RbIBr4 (C2/c)
functional: hybrid DFT (HSE06)
calculated minimum direct band gap: 2.85 eV
calculated band gap with SOC: 2.75 eV
calculated lowest direct energy gap with spin–orbit effects: 2.76 eV

orthorhombic YNbCo₂Sb₂ (Pmn2₁, No. 31)
functional: hybrid DFT (HSE06)
calculated minimum direct band gap: 1.41 eV
calculated band gap with SOC: 1.33 eV
calculated lowest direct energy gap with spin–orbit effects: 1.39 eV